Task: estimate the r2SCAN+rVV10 result for Tl₃U₃TcS₈ (thallium uranium technetium sulfide) [R-3m].
Answer: absolute local spin moment on U including SOC 2.00 μB and absolute local spin moment on Tc including SOC 0.97 μB

Task: estimate the DFT-r2SCAN result for KTl₂NpF₈ (potassium thallium neptunium fluoride) [I-4m2].
Answer: absolute local spin moment on Np including SOC 1.71 μB and net spin magnetisation including spin-orbit coupling 1.88 μB per formula unit

Q: What does r2SCAN+rVV10 give for Rb₂NaNpCl₆ (rubidium sodium neptunium chloride) [P2₁/c]?
A: The absolute local spin moment on Np including SOC is 3.55 μB and the net spin magnetisation including spin-orbit coupling is 3.88 μB per formula unit.

Q: What does DFT-r2SCAN give for intermetallic Ta₆MoCr [I4/mmm]?
A: The absolute local spin moment on Cr including SOC is 1.53 μB and the net spin magnetisation including spin-orbit coupling is 1.36 μB per formula unit.